DFT results

When a neutral Ag vacancy (next to 9 Ag and 3 Al) in Ag2Cu5Al5 (P3m1) (48-atom cell) is calculated with LDA, the DOS near E_F (about ±0.4 eV) is 0.322 states/eV per atom. We ran GGA-PBEsol on the (110) surface of Cs2LiFeCl6 (Fm-3m) (10.6 Å film) (remark: not the ground state) and found that its electron affinity (EA) is 5.96 eV. When Tl replacing In in I5 In1 Pb2 (No. 69) (site fraction 1/4) is calculated with MN15, the calculated largest energy gap near the Fermi level is 3.987 eV and the calculated E_LUMO − E_HOMO is 3.987 eV. When ordered WSe0.5Te1.5 (No. 26) is calculated with rVV10 (remark: without LO-TO splitting), the highest-frequency Γ mode without LO–TO splitting is 249 cm^-1.